Computed values

At the r2SCAN level, LiSnP (R-3m, No. 166) shows a formation energy of -0.4 eV per atom.